DFT results

| compound | symmetry | system | method | remark | surface energy σ [J/m²] | measured |
|---|---|---|---|---|---|---|
| Mg₂CdTe₃(110) | P4₂/mmc, #131 | - | r²SCAN+rVV10 | - | 0.3 | - |
| CsNi₃FeO₈(0001) | R-3m, #166 | - | r²SCAN+U | - | 0.3 | - |
| BiHf₇Si₇O₂₇(BO₃)(O₂) | Pm, #6 | (100) facet | r²SCAN+rVV10 | - | 0.6 | - |
| Mg22SnTe24 | Amm2 | (100) surface | r2SCAN | - | 0.3 | - |
| V₅W₃Re₁₀Al₂(107) | I4/mmm, #139 | - | r2SCAN | - | 3.6 | - |
| Na₁₀LiAl₁₁O₂₂(130) | Cm, #8 | - | r2SCAN | may be polar | 1.4 | - |
| Ti3Nb2Ru2 | R-3m | (10-14) surface | r2SCAN | - | 2.5 | - |
| ordered Mg₀.₈Zn₀.₂Se(11-23) | R3m, #160 | - | r²SCAN+rVV10 | - | 0.7 | - |
| Li₃MgTaO₅(10-1) | P-1, #2 | - | PBEsol | - | 0.9 | - |
| Cu2SiTe3 | Cmc21 | (100) surface | r2SCAN | - | 0.2 | - |
| SC16 GaAs(111) | Pa-3, #205 | - | r2SCAN | - | 0.7 | GaAs (F-43m): surface energy = 0.73 J/m² (single crystal, (110) face, indentation bend fracture) |
| NbMoO₄(010) | P2/c, #13 | - | r2SCAN | - | 1.4 | - |
| KSc₃O₅(013) | Pnma, #62 | - | r²SCAN+rVV10 | - | 1.0 | - |
| Ti₄CuAu₃(121) | Pmm2, #25 | - | r2SCAN | - | 1.6 | - |
| 4H-SiC(20-21) | P6₃mc, #186 | - | r2SCAN | may be polar | 3.5 | SiC (hexagonal, P63mc): mean surface energy = 3 J/m² |
| ZrV₁₇B₃₆(10-10) | P6/mmm, #191 | - | r2SCAN | - | 3.1 | - |
| Hf₃SnN₂(10-10) | P6₃/mmc, #194 | - | r2SCAN | - | 1.6 | - |
| ZrSn3O8 | Pmmm | (120) surface | r2SCAN | - | 1.4 | - |
| Tb₂Fe₂NiSi₅(011) | Ibam, #72 | - | r2SCAN | - | 1.7 | - |
| LiMnS2 | C2/m | (110) surface | r2SCAN | - | 0.3 | - |
| Mg2CdF6 | Pbcn | (310) surface | r²SCAN+rVV10 | - | 0.8 | - |
| RbFe(CO₃)(SeO₃) | R3, #146 | (10-17) facet | r²SCAN+U+rVV10 | may be polar | 0.4 | - |
| Zn₂₃SnTe₂₄(113) | P-4m2, #115 | - | r²SCAN+rVV10 | - | 0.4 | - |
| Zr₂MoC₃(20-23) | P6₃/mmc, #194 | - | r2SCAN | perhaps lowered by a distortion | 2.7 | - |